{"compound": "TiTaGe2Si2", "space_group": "C2", "method": "DFT (PBEsol)", "volume [Å^3/atom]": 14.8}